DFT results

Tl$_{3}$NpF$_{8}$ (Pm$\bar{3}$m) by r2SCAN shifted to the HSE06 gap => α$_{direct}$ at λ = 589 nm 0.00 per μm, photovoltaic efficiency limit of a 0.5 μm film from direct optical transitions 13.5 %
PtIn$_{6}$Si$_{2}$O$_{9}$ (Fm$\bar{3}$m) by r2SCAN shifted to the HSE06 gap => α$_{direct}$ at λ = 589 nm 0.00 per μm, photovoltaic efficiency limit of a 0.5 μm film from direct optical transitions 7.5 %
Hf$_{3}$Ni$_{3}$As$_{4}$ (I$\bar{4}$3d) by r2SCAN shifted to the HSE06 gap => α$_{direct}$ at λ = 589 nm 50 per μm, photovoltaic efficiency limit of a 0.5 μm film from direct optical transitions 27.9 %
Sr$_{6}$Ge$_{2}$NF (Fm$\bar{3}$m) by r2SCAN+rVV10 shifted to the HSE06 gap => α$_{direct}$ at λ = 589 nm 30 per μm, photovoltaic efficiency limit of a 0.5 μm film from direct optical transitions 8.3 %